Computed values

According to r2SCAN+rVV10, hexagonal V3Te4 [P63/m] has a bulk modulus K of 38 GPa. At the r²SCAN level, rhombohedral Sc2NiRh3 [R-3m] shows a bulk modulus K of 181 GPa. According to r²SCAN, monoclinic Y4GeSeS2 [P2/m] has a bulk modulus K of 84 GPa. At the r²SCAN level, orthorhombic BaInSn4 [Immm] shows a bulk modulus K of 37 GPa. At the r²SCAN level, tetragonal La6AgAu [I4/mmm] shows a bulk modulus K of 38 GPa. According to r2SCAN+U, BaNi3V2O8(OH)2 [R-3m] has a bulk modulus K of 102 GPa. At the r²SCAN level, Hf2Se [P63/mmc] shows a bulk modulus K of 124 GPa. According to r²SCAN, tetragonal FeNi3 [I4/mmm] has a bulk modulus K of 210 GPa. At the r²SCAN level, Eu2PdH4 [Pnma] shows a bulk modulus K of 55 GPa. At the r2SCAN+rVV10 level, tetragonal Ba2Ca2SbAsO [I4mm] shows a bulk modulus K of 48 GPa. According to r2SCAN+U, trigonal Ba3MnGe2O8 [P-3m1] has a bulk modulus K of 92 GPa. At the r2SCAN+rVV10 level, triclinic C18H14Cl4N2O6 [P-1] shows a bulk modulus K of 20 GPa. According to r2SCAN+U, rhombohedral Ni2FePdO6 [R3] has a bulk modulus K of 197 GPa. According to r2SCAN+rVV10, monoclinic Zr2Te [C2/m] has a bulk modulus K of 74 GPa. At the r²SCAN level, orthorhombic Ca2AgAu [Amm2] shows a bulk modulus K of 46 GPa. According to r²SCAN, tetragonal Y2TaIr4Ge3 [P-4m2] has a bulk modulus K of 180 GPa. According to r²SCAN, monoclinic YCuTeS [P21/c] has a bulk modulus K of 66 GPa. According to r²SCAN, tetragonal Ca4ZnO5 [I4] has a bulk modulus K of 117 GPa. According to r²SCAN, rhombohedral LaCu9Ag2 [R-3m] has a bulk modulus K of 119 GPa. According to r²SCAN, Nd3NbO7 [Pnma] has a bulk modulus K of 128 GPa. According to r²SCAN, tetragonal CaCuAgSi2 [I-4m2] has a bulk modulus K of 92 GPa. According to r2SCAN+U, triclinic Ag7CoF12 [P-1] has a bulk modulus K of 54 GPa. At the r²SCAN level, orthorhombic La2Rh3Ir2B4 [Fmmm] shows a bulk modulus K of 196 GPa. At the r²SCAN level, tetragonal Y5Au4Ga [P4/mmm] shows a bulk modulus K of 88 GPa.